At the r²SCAN + spin-orbit coupling level, mobile holes (h⁺) in SnCsSe₃ (P1̄) (remark: The undoped crystal's own electrons and holes change the coefficient by 10 μV/K or more up to 10¹⁸ per cm³ at 900 K, and the second set's often at heavier doping and lower temperature too. Those values hang on the gap, and on giving electrons and holes the same relaxation time. r2SCAN usually makes a gap too narrow. HSE06 gives these bands a gap of 1.89 eV) shows a thermopower at 900 K for a doping level of 1e+18 cm⁻³ of 735 uV/K, a thermopower at 900 K for a doping level of 1e+19 cm⁻³ of 562 uV/K, a thermopower at 900 K for a doping level of 1e+20 cm⁻³ of 365 uV/K and a thermopower at 900 K for a doping level of 1e+21 cm⁻³ of 176 uV/K.
At the r²SCAN level, Be₂MgAs₂ (P3̄m1) (at 300 K) shows a phonon thermal conductivity of 12 W/m-K, an isotopically pure lattice thermal conductivity of 12 W/m-K, a lattice contribution to the thermal conductivity with 100 nm grains of 8.5 W/m-K, a thermal diffusivity of the lattice of 5.2 mm²/s, an isochoric heat capacity per unit volume of 2.23 MJ/(m³ K) and a C_v-weighted anharmonic phonon linewidth as % of frequency of 1.2.
According to r²SCAN, Ba3SrO4 (Pm-3m) has a ΔE_hull of 36 meV per atom, a cohesive energy of 5.19 eV atom⁻¹ and a ρ_calc of 5.74 g cm⁻³.
At the r²SCAN + spin-orbit coupling level, ordered SnSe₁.₅S₀.₅ (P1̄) (remark: The undoped crystal's own electrons and holes change the coefficient by 10 μV/K or more up to 10¹⁸ per cm³ at 600 K and up to 10¹⁹ at 900 K, and the second set's often at heavier doping and lower temperature too. Those values, of which some even have their sign reversed, hang on the gap, and on giving electrons and holes the same relaxation time. r2SCAN usually makes a gap too narrow. HSE06 gives these bands a gap of 1.06 eV) shows a Seebeck coefficient S of the undoped material at 600 K of -382 uV/K and a Seebeck coefficient S of the undoped material at 900 K of -292 uV/K.
At the r²SCAN + spin-orbit coupling level, mobile holes (h⁺) in MoGaO₄F (P4/nmm) shows a (S²σ/τ)_max at T = 300 K of 7.7 ×10¹⁰ W/(m K² s), a (S²σ/τ)_max at T = 600 K of 21 ×10¹⁰ W/(m K² s) and a (S²σ/τ)_max at T = 900 K of 29 ×10¹⁰ W/(m K² s).
According to r²SCAN, ZnBeGe₂As₄ (I4̄2m) has a mean on-site interatomic force constant (IFC) for Be of 131 N/m, a mean on-site interatomic force constant (IFC) for Zn of 122 N/m, a mean on-site interatomic force constant (IFC) for Ge of 182 N/m and a mean on-site interatomic force constant (IFC) for As of 176 N/m.
According to r²SCAN + spin-orbit coupling, mobile holes (h⁺) in TaLaSr₂O₆ (P2₁/c) (remark: The holes are so heavy that they may hop rather than move in bands, which the calculation assumes) has a thermopower at 600 K for a doping level of 1e+18 cm⁻³ of 827 uV/K, a thermopower at 600 K for a doping level of 1e+19 cm⁻³ of 628 uV/K, a thermopower at 600 K for a doping level of 1e+20 cm⁻³ of 430 uV/K and a thermopower at 600 K for a doping level of 1e+21 cm⁻³ of 231 uV/K.
According to r²SCAN, Sc₄YO (Cmcm) has a superconducting energy gap of 0.096 meV, a London magnetic penetration depth of 110 nm, a coherence length in the superconducting state of 330 nm, an electronic specific heat coefficient γ including electron-phonon enhancement of 17 mJ/(K² mol of formula units), a total DOS at the Fermi level (both spins) of 0.84 per eV per atom and a ħΩ_p of 2.3 eV.
According to r²SCAN, Cr₂BaS₄ (Pmmn) has a ΔE_hull of 0.0 meV per atom, a cohesive energy of 4.45 eV atom⁻¹ and a ρ_calc of 3.85 g cm⁻³.
According to r²SCAN, InCu₃O₆ (Cmmm) has a vibrational free energy at 50 K of 68 meV per atom, a vibrational free energy at 100 K of 67 meV per atom, a vibrational free energy at 200 K of 59 meV per atom, a vibrational free energy at 298 K of 44 meV per atom, a vibrational free energy at 600 K of -38 meV per atom and a vibrational free energy at 1000 K of -201 meV per atom.
At the r²SCAN level, V₂YGdO₈ (I4̄m2) (at 300 K) shows a phonon thermal conductivity of 7.8 W/m-K, an isotopically pure lattice thermal conductivity of 7.8 W/m-K, a lattice contribution to the thermal conductivity with 100 nm grains of 5.3 W/m-K, a thermal diffusivity of the lattice of 3.4 mm²/s, an isochoric heat capacity per unit volume of 2.28 MJ/(m³ K) and a C_v-weighted anharmonic phonon linewidth as % of frequency of 2.0.
At the r²SCAN level, ZnGaAlF6 (P312) (remark: signs depend on the cell's orientation) shows a piezoelectric modulus e14 of 0.00 C m⁻² and a piezoelectric modulus e22 of -0.41 C m⁻².